DFT results

At the r2SCANh level, chalcopyrite BeSiAs2 [I-42d] shows a magnetic moment per atom of 0.00 μ_B/atom.

At the DFT (r2SCAN) level, ZnZr2N [P63/mmc, #194] shows a magnetic moment per atom of 0.00 μ_B/atom.